| crystal | case | method | remark | result |
|---|---|---|---|---|
| bare (100) face of TiN | C atom (in C5H5; bonded to H and 2 C, and to Ti of the surface; one of 2 alike) of the adsorbed product of the step RuCp2 → Ru(C5H5)* + C5H5*, surface coverage 0.86 nm⁻² | r2SCAN+rVV10 | the product may have lower forms | interatomic distance between bonded C and H atoms 1.09 Å; bonded C–C distance 1.42 Å; d(C–Ti_surf) 2.65 Å; Δz above the uppermost heavy atom of the adsorbate-free surface 2.4 Å |
| MoSe₂ bilayer capped with a WSe₂ monolayer and stacked AbA BaB AcA from bottom to top | atomic planes listed from the bottom, A/B/C for anions, layers strained to share one in-plane unit cell | r2SCAN+rVV10 | not checked against measurements | number of electrons transferred per unit area from layer 1 to layer 2 above it -0.10 ×10¹² cm⁻²; number of electrons transferred per unit area from layer 2 to layer 3 above it 0.46 ×10¹² cm⁻² |